First-principles data

Crystal, Symmetry, System, Method, Remark, Result
IrUSi₃, "I4mm, No. 107", "neutral antisite Si on the Ir sublattice (SiIr), 25-atom supercell, referenced to the pure elements", HSE06, doubtful: it includes the strain energy of another functional's geometry, defect formation enthalpy ΔHf 5.2 eV
Si₄CGe₃, "Pmm2, No. 25", "neutral Ge vacancy (VGe) (site 1 of 2), 32-atom supercell, referenced to the pure elements", MS0, doubtful: it includes the strain energy of another functional's geometry, defect formation enthalpy ΔHf 2.6 eV
Fe5Rh, -, "(100) film, about 13 Å thick, with Ni for the outermost Fe", HSE06, -, net magnetic moment μ 2.2 μB per atom
Y2IrNi, Fm-3m, "(110) surface, 11.9 Å film", LDA, -, average DOS within approximately ±0.2 eV of the Fermi level 0.582 states/eV per atom
Au₂CoLa₅, "Pbam, No. 55", "(0 1 0) surface, 6.2 Å thick layer", r²SCAN+rVV10, -, vacuum work function 3.1 eV
ordered LaTa₀.₅Nb₀.₅O₄, "P2, No. 3", "P-for-O substitution (PO) (site 1 of 4), 6.25% P substitution", HSE06, -, calculated highest occupied to lowest unoccupied eigenvalue gap 1.248 eV; total spin moment per cell 1 Bohr magnetons; largest on-site spin moment 0.399 Bohr magnetons
Au₄Ni₄YLa₅, "P1̄, No. 2", -, HSE06, -, mean atomic volume 24 Å^3/atom
CuAuTiHf, "P4mm, No. 99", "(1 1 0) surface, 11.6 Å thick layer", r2SCAN, -, nearest-neighbor distance averaged over all atoms 2.681 Å; film thickness (nucleus to nucleus) 9.417 Å; min. internuclear distance 2.619 Å